Computed values

[DFT (PBEsol)] defect chalcopyrite CdAl2S4: lattice constant a = 5.524 Å, lattice constant c = 10.14 Å, density = 3.160 g/cm³, mean distance to the nearest neighbour = 2.299 Å, shortest distance from S to its first shell of neighbours = 2.261 Å, longest distance from S to its first shell of neighbours = 2.525 Å; vs observed: a = 5.564, c = 10.32 Å (thiogallate), density 3.06 g/cm³ (thiogallate)
[DFT (PBE)] BaPd2SbBi [Pmm2], +1.2% biaxial strain in the (001) plane: lattice constant a = 4.927 Å, lattice constant b = 4.937 Å, lattice constant c = 10.82 Å, density = 8.591 g/cm³, mean distance to the nearest neighbour = 2.930 Å, shortest distance from Pd to its first shell of neighbours = 2.713 Å